compound, symmetry, theory, remark, barrier for electrons from CdTe by HSE06 at the most stable face [eV]
Bi2O2Se (001) surface, I4/mmm, "band alignment (HSE06, as a correction to r2SCAN+rVV10)", about 1.2 eV more on a face of like energy, -0.56